Calculated properties

HSE06 with spin-orbit coupling predicts that tetragonal Ca1 Te4 Zn3 (space group I-42m) has a HSE06 band gap including spin-orbit coupling of 1.86 eV, an energy separation between the VBM and the split-off band in HSE06 of 0.885 eV, a VB-edge spin splitting Δv from HSE06 of 0.000 meV, a linear-in-k spin-splitting parameter of the valence band edge from HSE06 of 0.05 eV Å, a Rashba contribution to the spin texture at the valence band edge (HSE06) of 0.00 % and a conduction-band-edge spin splitting calculated with HSE06 of 0.000 meV. HSE06 with spin-orbit coupling gives tetragonal Al1 Mg3 O7 Sb1 (space group I4mm) a HSE06 band gap including spin-orbit coupling of 3.52 eV, a VB-edge spin splitting Δv from HSE06 of 0.000 meV, a Rashba parameter at the valence band maximum (HSE06) of 0.00 eV Å, a conduction-band-edge spin splitting calculated with HSE06 of 0.000 meV, a HSE06 Rashba coefficient αR at the CBM of 0.01 eV Å and a valley splitting Δv of the valence band edge at the HSE06 level of 0.000 meV.